DFT results

Li3Pd4Sb in I4/mmm was studied in r²SCAN, where its magnetic moment equals 0.0 μB/atom. Within r²SCAN, HfTaPd6 in P4/mmm is found to have a magnetic moment of 0.0 μB/atom.